At the r2SCAN+rVV10 level, Pca2₁ Hf₀.₅Zr₀.₅O₂ with 6.25% Al on cation sites, compensated by vacancies on 1.56% of O sites (stress-free, one quasi-random Hf15Zr15Al2O63 cell, single domain, axis 1 the long one and 3 along the polarization as counted from fluorite) (remark: not checked against measurements) shows a piezoelectric constant e33 of -1.37 C/m², a piezoelectric constant e31 of -1.73 C/m², a piezoelectric constant e32 of -1.68 C/m², a piezoelectric constant e15 of -0.28 C/m² and a piezoelectric constant e24 of 0.94 C/m².
At the DFT-r2SCAN level, interstitial Cl in amorphous In-Ga oxide (In:Ga = 1:1) (mean over sites, Fermi level at the conduction band minimum, against ½Cl2) (remark: a learned potential made the glass; not checked against measurements) shows a formation energy (charge -1) of -0.50 eV.
According to BEEF-vdW on rescaled rev-vdW-DF2 geometries, a single N-for-Rh substitution in the uppermost atomic plane of Rh(100) (N relaxes off the site) (remark: the same calculation in rev-vdW-DF2 missed its lab check on pure metals) has a substitution energy (N taken from gaseous NH3 minus 3/2 H2, Rh returned to solid Rh) of 1.13 eV and a segregation energy (from the like site 3.7 Å deep, negative if this site is favored) of -2.52 eV.
At the RPBE//rev-vdW-DF2 level, the RuOF₃ adsorbate on Ru(0001) (remark: the same calculation in rev-vdW-DF2 missed its lab check on binding energies) shows a harmonic free energy of adsorption at 10 Pa (200 °C) of -1.61 eV, a harmonic free energy of adsorption at 10 Pa (300 °C) of -1.31 eV and a harmonic free energy of adsorption at 10 Pa (400 °C) of -1.02 eV.